First-principles data

Crystal; Case; Theory; Remark; Infrared intensity per cell for polarization perpendicular to the surface [km/mol]
α-cristobalite SiO₂(101) surface with 4.9 single silanol groups per nm²; band of the antisymmetric N-H stretch of NH2 bonded to Hf (one mode per cell) at the reacting site after the step O-HfCl3* + NH3 → O-HfCl2(NH2)* + HCl (earlier: HfCl4 binds at O-H and loses Cl as HCl), cell area 1.6 nm²; rev-vdW-DF2; "not checked against measurements; the product may have lower forms"; 7.9